Compound	Space group	Case	Functional	Remark	Mean electron mass [electron masses]
Ba4InNbO8	C2/m	+3% biaxial strain in the (100) plane, other dimensions held	DFT-PBE	doubtful	2.16
Zr$_{3}$SiO$_{8}$	No. 10	keeping the Sn$_{3}$SiO$_{8}$ lattice	LAK	-	0.76
ZrHf$_{2}$O$_{6}$	No. 164	P = 15 GPa	DFT-PBE	-	0.93
Zr$_{4}$HfO$_{10}$	No. 166	P = 15 GPa	DFT-PBEsol	-	0.75